First-principles data

Compound	Symmetry	Theory	Result
NiIrZnIn	F-43m	DFT-r2SCAN	mean Ni Bader volume 12.5 Å3; mean Ir Bader volume 20.2 Å3; mean Zn Bader volume 11.3 Å3; mean In Bader volume 14.0 Å3
CaAg3Al2	Cmmm	DFT-r2SCAN	mean Ca Bader volume 14.5 Å3; mean Ag Bader volume 23.8 Å3; mean Al Bader volume 15.7 Å3
Ba3Ca3Cr2N8	P212121	DFT-r2SCAN	mean Ba Bader volume 24.7 Å3; mean Ca Bader volume 13.0 Å3; mean Cr Bader volume 7.6 Å3; mean N Bader volume 17.6 Å3
Sr3MnTi2O9	P-3m1	r2SCAN+U	mean Sr Bader volume 15.2 Å3; mean Mn Bader volume 6.5 Å3; mean Ti Bader volume 6.6 Å3; mean O Bader volume 12.1 Å3
WMoRh6	P-6m2	DFT-r2SCAN	mean W Bader volume 13.1 Å3; mean Mo Bader volume 12.5 Å3; mean Rh Bader volume 14.4 Å3
CrMn2SbN	P4/mmm	DFT-r2SCAN	mean Cr Bader volume 11.5 Å3; mean Mn Bader volume 11.4 Å3; mean Sb Bader volume 27.0 Å3; mean N Bader volume 11.2 Å3
Mg2CoCr3S8	R-3m	DFT-r2SCAN	mean Mg Bader volume 6.4 Å3; mean Co Bader volume 9.6 Å3; mean Cr Bader volume 9.8 Å3; mean S Bader volume 25.6 Å3
LiSrIrH6	F-43m	DFT-r2SCAN	mean Li Bader volume 4.4 Å3; mean Sr Bader volume 17.4 Å3; mean Ir Bader volume 20.9 Å3; mean H Bader volume 9.2 Å3
Mg3Zn2Ga4	C2/m	DFT-r2SCAN	mean Mg Bader volume 6.8 Å3; mean Zn Bader volume 22.2 Å3; mean Ga Bader volume 24.1 Å3
Ba2SbS3	Immm	r2SCAN+rVV10	mean Ba Bader volume 26.9 Å3; mean Sb Bader volume 28.1 Å3; mean S Bader volume 31.1 Å3
BaRhPtGe2	I-4m2	DFT-r2SCAN	mean Ba Bader volume 26.9 Å3; mean Rh Bader volume 19.2 Å3; mean Pt Bader volume 22.5 Å3; mean Ge Bader volume 20.7 Å3
Co3FeSe4	Cm	DFT-r2SCAN	mean Co Bader volume 13.7 Å3; mean Fe Bader volume 11.8 Å3; mean Se Bader volume 28.9 Å3
La4Pt3Ga	Pmm2	DFT-r2SCAN	mean La Bader volume 23.1 Å3; mean Pt Bader volume 29.9 Å3; mean Ga Bader volume 26.0 Å3
Ni4Cu9Al11	Cmmm	DFT-r2SCAN	mean Ni Bader volume 19.1 Å3; mean Cu Bader volume 16.0 Å3; mean Al Bader volume 7.6 Å3
CaPd4Al3	R-3m	DFT-r2SCAN	mean Ca Bader volume 13.7 Å3; mean Pd Bader volume 24.5 Å3; mean Al Bader volume 7.9 Å3
ZrIn2	I41/amd	DFT-r2SCAN	mean Zr Bader volume 17.8 Å3; mean In Bader volume 24.3 Å3
TiTaP2	P-3m1	DFT-r2SCAN	mean Ti Bader volume 9.7 Å3; mean Ta Bader volume 13.4 Å3; mean P Bader volume 19.9 Å3
SrRuO3	C2/m	DFT-r2SCAN	mean Sr Bader volume 15.8 Å3; mean Ru Bader volume 10.6 Å3; mean O Bader volume 12.6 Å3
Hf3Zr3In2	Pmmm	DFT-r2SCAN	mean Hf Bader volume 20.9 Å3; mean Zr Bader volume 19.3 Å3; mean In Bader volume 27.3 Å3
Cs3La(AsO4)2	P-3m1	DFT-r2SCAN	mean Cs Bader volume 35.0 Å3; mean La Bader volume 18.9 Å3; mean As Bader volume 7.7 Å3; mean O Bader volume 18.0 Å3
ZrTi	Pmc21	DFT-r2SCAN	mean Zr Bader volume 23.0 Å3; mean Ti Bader volume 17.8 Å3
CaLa3Fe4O12	Pm	r2SCAN+U	mean Ca Bader volume 11.9 Å3; mean La Bader volume 17.2 Å3; mean Fe Bader volume 7.1 Å3; mean O Bader volume 12.1 Å3
Sm2EuBeO5	P21/c	DFT-r2SCAN	mean Sm Bader volume 14.4 Å3; mean Eu Bader volume 16.7 Å3; mean Be Bader volume 1.3 Å3; mean O Bader volume 12.7 Å3
BaAu4Ge2	C2/m	DFT-r2SCAN	mean Ba Bader volume 24.3 Å3; mean Au Bader volume 24.2 Å3; mean Ge Bader volume 18.6 Å3
ScNbCo2Bi2	Pmn21	DFT-r2SCAN	mean Sc Bader volume 11.6 Å3; mean Nb Bader volume 16.1 Å3; mean Co Bader volume 16.0 Å3; mean Bi Bader volume 27.1 Å3
La3Zn4In2	C2/m	DFT-r2SCAN	mean La Bader volume 24.6 Å3; mean Zn Bader volume 22.8 Å3; mean In Bader volume 29.9 Å3
Mo2CuGa5	P-4m2	DFT-r2SCAN	mean Mo Bader volume 16.4 Å3; mean Cu Bader volume 12.7 Å3; mean Ga Bader volume 14.1 Å3
Ra3Ca2Si2N6	C2/c	DFT-r2SCAN	mean Ra Bader volume 28.7 Å3; mean Ca Bader volume 13.8 Å3; mean Si Bader volume 3.6 Å3; mean N Bader volume 19.2 Å3
LaZnAl	Imma	DFT-r2SCAN	mean La Bader volume 23.5 Å3; mean Zn Bader volume 20.7 Å3; mean Al Bader volume 20.4 Å3
C36H30O6	P-1	r2SCAN+rVV10	mean C Bader volume 10.4 Å3; mean H Bader volume 7.1 Å3; mean O Bader volume 13.9 Å3
WFe5Al2	I4/mmm	DFT-r2SCAN	mean W Bader volume 16.3 Å3; mean Fe Bader volume 13.9 Å3; mean Al Bader volume 7.8 Å3
Cs2RbWF6	Fm-3m	r2SCAN+U	mean Cs Bader volume 37.0 Å3; mean Rb Bader volume 23.4 Å3; mean W Bader volume 13.6 Å3; mean F Bader volume 16.5 Å3